Simulation summary

According to DFT-PBE, the (001) surface plane of monoclinic CaLaTa₂N₄ in P2/m, No. 10 has a surface formation energy of 1.10 J/m2.

At the DFT-r2SCAN level, rhombohedral NaAsF6 in R-3 shows a density ρ of 3.21 g/cm^3 and an energy relative to competing phases of -187 meV atom⁻¹.

At the DFT-HSE06 level, LiAu(IO3)4 in P-1 shows a theoretical band gap of 3.00 eV.

According to DFT-r2SCAN, Si: the Si(001) surface with 1 Cl, 3 Ge and 2 Si added, structure b0c25b has an E − E_start of -1.65 eV.